| Crystal | Space group | System | Functional | Remark | Result |
|---|---|---|---|---|---|
| tetragonal MnRuSe2 | P-4m2, #115 | freestanding sheet, 1 layer | PBEsol+DMFT | - | largest long-lived d-shell local moment in the paramagnetic state 2.773 μ_B; largest unscreened (instantaneous) d-shell local moment 3.206 μ_B |
| rhombohedral FeCo4 | R-3m, #166 | (0001) face, 4.0 Å film | PBEsol+DMFT | - | largest long-lived d-shell local moment in the paramagnetic state 2.554 μ_B; largest unscreened (instantaneous) d-shell local moment 2.754 μ_B |
| MnZn3Te4 | P-42m | Sb substituting for Te, 1 in 16 | PBEsol+DMFT | - | largest long-lived d-shell local moment in the paramagnetic state 4.759 μ_B; largest unscreened (instantaneous) d-shell local moment 4.786 μ_B |
| η-Fe5Si3 | - | Li_{Fe} (15-fold site), 1 in 20 | PBEsol+DMFT | - | largest long-lived d-shell local moment in the paramagnetic state 1.013 μ_B; largest unscreened (instantaneous) d-shell local moment 1.953 μ_B |
| CrIr5 | P4/mmm | (110) surface, 5.7 Å film | PBEsol+DMFT | - | largest long-lived d-shell local moment in the paramagnetic state 3.601 μ_B; largest unscreened (instantaneous) d-shell local moment 3.842 μ_B |
| orthorhombic BaMg2MnSe4 | Cmcm, #63 | neutral V_{Se} (next to 3 Mg and 1 Mn), 32-atom cell | PBEsol+DMFT | - | largest long-lived d-shell local moment in the paramagnetic state 4.828 μ_B; largest unscreened (instantaneous) d-shell local moment 4.846 μ_B |
| cubic Ti3HfCN3 | Pm-3m, #221 | - | PBEsol+DMFT | - | largest long-lived d-shell local moment in the paramagnetic state 0.077 μ_B; largest unscreened (instantaneous) d-shell local moment 1.456 μ_B |
| NiAs-type CoSb | - | - | PBEsol+DMFT | - | largest long-lived d-shell local moment in the paramagnetic state 0.145 μ_B; largest unscreened (instantaneous) d-shell local moment 1.354 μ_B |
| tetragonal Ru2ZnAl3 | P4/mmm, #123 | Mg_{Zn}, 1 in 4 | PBEsol+DMFT | - | largest long-lived d-shell local moment in the paramagnetic state 0.053 μ_B; largest unscreened (instantaneous) d-shell local moment 1.364 μ_B |
| cubic TaCo2Ga | Fm-3m, #225 | - | PBEsol+DMFT | - | largest long-lived d-shell local moment in the paramagnetic state 0.477 μ_B; largest unscreened (instantaneous) d-shell local moment 1.452 μ_B; quasiparticle mass enhancement factor m*/m_b 1.848 |
| monoclinic CoPt3Ni2Al6 | C2/m, #12 | Ge_{Al} (next to 2 Co, 2 Ni and 4 Pt), 1 in 12 | PBEsol+DMFT | not the ground state | largest long-lived d-shell local moment in the paramagnetic state 0.668 μ_B; largest unscreened (instantaneous) d-shell local moment 1.450 μ_B |
| tetragonal Hf2MnIr | P4/mmm, #123 | (110) face, 6.7 Å film | PBEsol+DMFT | - | largest long-lived d-shell local moment in the paramagnetic state 2.748 μ_B; largest unscreened (instantaneous) d-shell local moment 3.094 μ_B |